Simulation summary

Crystal; Symmetry; System; Functional; Result
K4TiCO6; C2, #5; -; PBEsol; "lattice parameter along the a axis 11.84 Å; lattice parameter b 5.925 Å; unit-cell parameter c 6.721 Å; density ρ 2.646 g/cm³; average nearest-neighbor distance 1.887 Å; β (conventional cell) 123.8 deg"
Sn3Ge5; Pm, #6; +3% shear strain between [100] and [010]; PBEsol; "average nearest-neighbor distance 2.561 Å; shortest Sn–neighbor distance in the first coordination shell 2.605 Å; distance from Sn to its farthest first-shell neighbor 2.772 Å"
CdMn2GeO6; P-3m1; on the lattice of CdMn2SiO6; PBEsol; "average nearest-neighbor distance 1.909 Å; mean distance between the germanium site and the 8 closest atoms 2.096 Å"
cubic perovskite BaSnO3; -; -; vdW-DF2; lowest Γ-point phonon frequency excluding acoustic modes (imaginary reported as negative) 104.6 cm-1